First-principles data

| Compound | Theory | Remark | Formation energy (against CH4(g) and H2(g)) [eV] |
|---|---|---|---|
| cyclo-C(CCH₂)CCHCHCH adsorbed on the Ni/Si-terminated NiSi(111) surface | RPBE//rev-vdW-DF2 | the same calculation in rev-vdW-DF2 missed its lab check | 9.64 |